DFT results

Within PBEsol ΔSCF on r²SCAN+rVV10 geometries, a Cl atom (in Cl3Si; bonded to Si; one of 2 alike) of the adsorbed product of the step SiCl3* → SiCl2* + Cl* (earlier: Si2Cl6 dissociates at its bond to SiCl3; SiCl3 = trichlorosilyl) on bare wurtzite ZnO(10-10) (coverage 0.75 per nm²) (remark: not checked against measurements; the product may have lower forms) is found to have a Cl 2p3/2 binding energy shift relative to Cl bonded to Si in gas-phase Si2Cl6 of -2.08 eV.